First-principles data

Cs4BaCaH8 (Cmmm, no. 65) by DFT-r2SCAN -> high-frequency relative permittivity 2.98, lowest Γ-point optical vibrational wavenumber 40 1/cm, wavenumber of the highest vibrational mode at the Brillouin zone center with TO–LO splitting 1256 1/cm
ScAlO3 (R3c) by DFT-r2SCAN -> high-frequency relative permittivity 3.91, lowest Γ-point optical vibrational wavenumber 242 1/cm, wavenumber of the highest vibrational mode at the Brillouin zone center with TO–LO splitting 802 1/cm
Ba3Si2O7 (P21/c, no. 14) by DFT-r2SCAN -> high-frequency relative permittivity 2.89, lowest Γ-point optical vibrational wavenumber 54 1/cm, wavenumber of the highest vibrational mode at the Brillouin zone center with TO–LO splitting 1007 1/cm
orthorhombic Y2TiO5 (Pnma, no. 62) by DFT-r2SCAN -> high-frequency relative permittivity 4.13, lowest Γ-point optical vibrational wavenumber 87 1/cm, wavenumber of the highest vibrational mode at the Brillouin zone center with TO–LO splitting 884 1/cm
SrCa2WO6 (R3) by DFT-HSE06 -> high-frequency relative permittivity 3.73, lowest Γ-point optical vibrational wavenumber 65 1/cm, wavenumber of the highest vibrational mode at the Brillouin zone center with TO–LO splitting 837 1/cm
GaAl(BO3)2 (R-3, no. 148) by DFT-r2SCAN -> high-frequency relative permittivity 3.25, lowest Γ-point optical vibrational wavenumber 256 1/cm, wavenumber of the highest vibrational mode at the Brillouin zone center with TO–LO splitting 1440 1/cm
Ba5Sr2O5(O2)2 (I4/mmm) by DFT-r2SCAN -> high-frequency relative permittivity 3.71, lowest Γ-point optical vibrational wavenumber 33 1/cm, wavenumber of the highest vibrational mode at the Brillouin zone center with TO–LO splitting 893 1/cm
ScGa2AlO6 (Pna21, no. 33) by PBE0 -> high-frequency relative permittivity 3.52, lowest Γ-point optical vibrational wavenumber 41 1/cm, wavenumber of the highest vibrational mode at the Brillouin zone center with TO–LO splitting 811 1/cm